Computed values

With HSE06, we obtain for AgBiTe2 (R-3m) an E_form of -0.20 eV/atom.
Calculations on IrLaBN (P4/nmm, tetragonal) with PBE yield an E_form of -1.09 eV/atom.